Calculated properties

Q: What does r2SCAN give for tetragonal strontium magnesium tungstate?
A: The electronic permittivity by r2SCAN is 4.05.

Task: estimate the r2SCAN result for Al5RhTi in P4/mmm.
Answer: net magnetic moment 0.0 μB/atom

Task: estimate the HSE06 result for MgHg2ZnSe4 in I-4.
Answer: calculated least direct gap 1.35 eV

Task: estimate the TASK result for zinc-blende ZnS.
Answer: calculated excess of the least direct gap over the band gap in TASK 0.00 eV

Q: What does Boltzmann equation in r²SCAN give for Be3Te4Zn in P-43m?
A: The share of the lattice thermal conductivity that is tunnelling between modes at 300 K by the Boltzmann equation in r2SCAN is 0.72 %, the ratio of the best direction's lattice thermal conductivity to the worst's at 300 K by the Boltzmann equation in r2SCAN is 1.00, the lattice thermal conductivity in its worst direction at 300 K by the Boltzmann equation in r2SCAN is 24.18 W/(m K), the mean width of the phonons, as a share of their frequency, in r2SCAN at 300 K is 0.5 % and the mean lattice thermal conductivity at 300 K by the Boltzmann equation in r2SCAN is 24.18 W/(m K).

Q: What does r2SCAN give for the (10-14) surface of CHf2N in R-3m?
A: The work function is 2.7 eV.

Q: What does r2SCAN give for O5Y2Zr in Pnma?
A: The shear modulus is 75 GPa and the Young's modulus is 194 GPa.

Task: estimate the Boltzmann equation in r²SCAN, with O's mass set to 100 result for Gd3AlO in Pm-3m (temperature: 300, mass of: O, mass: 100.0).
Answer: mean width of the phonons, as a share of their frequency, at 300 K by the Boltzmann equation in r2SCAN, with one element's mass changed 0.88 %, share of the lattice thermal conductivity that is tunnelling between modes at 300 K by the Boltzmann equation in r2SCAN, with one element's mass changed 1.61 %, share of the heat-carrying phonons' scattering that is by four-phonon collisions at 300 K by the Boltzmann equation in r2SCAN, with one element's mass changed 8.8 % and free path beyond which half of the heat is carried at 300 K by the Boltzmann equation in r2SCAN, with one element's mass changed 25.6 nm